First-principles data

When In substituting for Ge (site 2 of 2) in Ge3SiO8 (C2) (1 in 6) is calculated with mBJ, the theoretical max. energy gap near EF is 4.454 eV and the theoretical occupied-unoccupied gap is 0.694 eV. We ran HSE06@PBE on neutral Cd on the Te site (Cd_Te) (site 3 of 3) in Cd5Se2Te3 (Cm, no. 8) (calculated in a cell of 30 atoms) and found that its theoretical max. energy gap near EF is 0.976 eV and its theoretical occupied-unoccupied gap is 0.976 eV. Experiment gives undoped CdSe0.4Te0.6 (alloy) a band gap of 1.32 eV (minimum of gap versus composition). We ran PW91 on Al-site Zn (Zn_Al) (site 2 of 2) in indium aluminum arsenide (InAl2As3) (P3m1, no. 156) (site fraction 1/8) and found that its theoretical max. energy gap near EF is 0.878 eV and its theoretical occupied-unoccupied gap is 0.000 eV. When a Zn dopant on a B site in hexagonal K$_{3}$B$_{2}$Ta$_{3}$O$_{12}$ (P$\bar{6}$2m) (1/4 substitution) is calculated with DFT-PBEsol, the theoretical max. energy gap near EF is 2.866 eV and the theoretical occupied-unoccupied gap is 0.000 eV. In the lab, undoped K3B2Ta3O12 (P-62m) shows a band gap of 4.0 eV (powder, polymerisable complex gel synthesis).